{"formula": "tetragonal Cu2SnAs2", "sg": "I-42d", "xc": "PBEsol+D3", "volume per atom [Å³ per atom]": 20}
{"formula": "ZrV3S5Te3", "sg": "P3m1", "xc": "MACE-MPA-0 (machine-learned potential)", "remark": "doubtful: it includes the strain energy of another functional's geometry", "formation energy per atom [eV atom⁻¹]": -0.7}